Computed values

LDA gives HgZnS2 [P63mc] a calculated ε(lowest unoccupied) − ε(highest occupied) of 0.198 eV.
LDA predicts that a Se substitutional on P (next to 3 Ga and 1 In) in In₂Ga₂P₃As [R3m] (1 in 12) has a calculated ε(lowest unoccupied) − ε(highest occupied) of 0.000 eV.
r2SCAN predicts that neutral As on the In site (next to 3 As and 1 Sb) in In₂Ga₂SbAs₃ [R3m] (32-atom cell) (remark: doubtful) has a calculated ε(lowest unoccupied) − ε(highest occupied) of 0.000 eV.
r2SCAN gives a neutral Si monovacancy (site 3 of 3) in ordered Ge₀.₆₂₅Si₀.₃₇₅ [P3m1] (32-atom cell) a calculated ε(lowest unoccupied) − ε(highest occupied) of 0.000 eV.